Compound	Case	Theory	Remark	¹⁷O quadrupolar coupling constant C_Q [MHz]
low-density amorphous structure of InGaZnO4 at 5.24 grams per cubic centimetre	O atom (bonded to 3 In; 3.24 Å from the defect) at interstitial H (charge -1; as a hydroxyl; nearest metals Ga at 2.5 Å, Zn at 2.5 Å, In at 2.7 Å, Zn at 3.0 Å and In at 3.1 Å)	LAK on r²SCAN geometries	such values missed their lab check; a learned potential made the glass; it may ionize in a larger cell; metals trap two of the electrons, and in HSE06 such forms are almost never as stable as charge +1; includes a lasting rearrangement of the glass	5.23